Simulation summary

* baddeleyite-type HfO$_2$, Bi$_{\mathrm{Hf}}$ defect, charge 0, spin 1/2, about C1 symmetry, nucleus: Bi with 7 O at 2.12 to 2.41 Å, part of the defect and with the most spin: r2SCAN on HSE06 geometries (remark: this charge is never the stable one) spin density integrated over the atom's Voronoi cell 0.225 electrons